First-principles data

formation of MoOCl* and Cl* from MoOCl$_2$* on the Mo/N-terminated β-Mo$_2$N(001) slab by optB88-vdW//rev-vdW-DF2 (remark: the same calculation in rev-vdW-DF2 missed its lab check) -> activation energy from the adsorbed reactant 0.01 eV
Mo(CO)6* → Mo(CO)5* + CO* on the Si-terminated (10-11) surface of hexagonal MoSi2 by r²SCAN+rVV10//rev-vdW-DF2 (remark: the same calculation in rev-vdW-DF2 missed its lab check) -> activation energy from the adsorbed reactant 0.91 eV, TS energy vs. gas-phase reactant 0.45 eV